Simulation summary

HSE06 gives Ga6SbAs5 (space group Cm) a cell volume per atom of 24.2 Å³/atom.
r²SCAN gives Al5PtTaTi (space group P4/mmm, no. 123) a mass per unit volume of 7.455 g/cm^3, a mean nearest-neighbour distance of 2.713 Å, a unit cell dimension a of 3.837 Å, a unit-cell edge length c of 8.455 Å and an average Pt-site bond length (12 nearest neighbors) of 2.792 Å.